Within HSE, In2TeS2 (I4_1md, No. 109) is found to have a calculated minimum direct band gap of 2.51 eV and a calculated band-gap energy (incl. SOC) of 2.38 eV.
Within r²SCAN, Chevrel phase LiMo6Se8 (R-3, No. 148) (remark: the magnetic order is undecided) is found to have a magnetic moment per atom of 0.03 μ_B/atom.
ZnBiSb (I4/mmm, No. 139) (no spin) was studied in r²SCAN+rVV10, where its formation enthalpy equals 0.22 eV atom⁻¹.
Within the study of adsorption in HSE06+D4 (starting from r²SCAN+rVV10's structures), a (111)-oriented surface of cubic Mg2Ge is found to have a HSE06-D4 Ead of O of 0.12 eV.
Within r²SCAN, the (100) surface of Mn4N3 (I4/mmm) is found to have a surface energy σ of 0.85 J/m^2.
Within the study of a defect (r²SCAN+rVV10, against HSE06's band edges), the point defect Cu_Be in HgBeTe2 (I-42d, No. 122) is found to have a defect formation energy at mid-gap under the most favorable growth conditions of -0.20 eV.
Within r²SCAN+rVV10, ZnMnB4C16N16 (P-3m1, No. 164) is found to have an average volume per atom of 15.1 Å3/atom.
Ag2CdSiSe2S2 (C2) was studied in HSE, where its calculated minimum direct band gap equals 1.85 eV and its calculated band-gap energy (incl. SOC) equals 1.69 eV.
Within r²SCAN+rVV10, a (10-10)-oriented surface of Mg2CdTeSe2 (P6_3mc, No. 186) is found to have a surface energy σ of 0.44 J/m^2.
Within r²SCAN, Rb4IrO4 (C2/m, No. 12) is found to have a modulus of rigidity (G) of 15 GPa and an E-modulus of 39 GPa.
zinc-blende ZnS (F-43m) was studied in r²SCAN+rVV10, where its calculated energy gap equals 2.70 eV. When it is measured, the band gap is 3.7 eV (zincblende, 300 K).
Y3Si6N11 (P4bm, No. 100) was studied in an optimally tuned hybrid with spin-orbit coupling, where its calculated energy gap equals 4.89 eV.